Calculated properties

crystal	symmetry	system	method	remark	substitution energy [eV]
LaIrRhAs2	Cmme	P-for-As substitution (4-fold site), site fraction 1/12	PBEsol	-	-0.75
Y2BiO2	I4/mmm	Zr substituting for Bi, 1 in 5	PET-MAD-S 1.6 (machine-learned potential)	-	2.45
infinite-layer SrCuO2	P4/mmm	Ga-for-Cu substitution, site fraction 1/8	r2SCAN	-	-1.77
Heusler MnCo2Si	Fm-3m	Sb-for-Si substitution, site fraction 1/8	r2SCAN	-	1.75
ordered Sr0.5Ca0.5Bi3	P4/mmm	In-for-Bi substitution (next to 8 Bi and 4 Sr), site fraction 1/24	HSE06	doubtful: it includes the strain energy of another functional's geometry	-0.03
Au5Cu4Al	P4/mmm	Pd substituting for Au (next to 2 Au and 8 Cu), 1 in 20	r2SCAN+SOC	doubtful: it includes the strain energy of another functional's geometry	-0.21
BiB2O4F	P32	In-for-B substitution (next to 1 F and 3 O), site fraction 1/6	r2SCAN	-	3.48
AlB2-type ZrB2	P6/mmm	V substituting for Zr, 1 in 8	AM05	doubtful: it includes the strain energy of another functional's geometry	1.71
Hf3S3Se2Te	P3m1	Br-for-Te substitution, site fraction 1/4	rVV10	-	-1.04
SrCu2O4	I41/a	S-for-O substitution, site fraction 1/16	SCAN+rVV10	doubtful: it includes the strain energy of another functional's geometry	2.33
CaHfGeO5	C2/c	Cl-for-O substitution (site 1 of 3), site fraction 1/20	PBEsol	-	3.93
TiSiO4	F-43m	Ga-for-Si substitution, site fraction 1/4	WC	doubtful: it includes the strain energy of another functional's geometry	5.83
ordered SrSi0.25Ge0.75	Pmm2	Ga-for-Ge substitution (site 1 of 3), site fraction 1/12	rev-vdW-DF2	doubtful: it includes the strain energy of another functional's geometry	0.25
Mg4La2AuAg	Amm2	Sn substituting for Mg (next to 2 Ag, 1 Au, 5 La and 4 Mg), 1 in 16	rev-vdW-DF2	doubtful: it includes the strain energy of another functional's geometry	-0.66
Sr3Mg2In9	C2/m	Si substituting for In (8-fold site), 1 in 18	SG4	-	0.74
RbScTl2I6	R3	Pb-for-Tl substitution (site 1 of 2), site fraction 1/6	LDA	doubtful: it includes the strain energy of another functional's geometry	1.04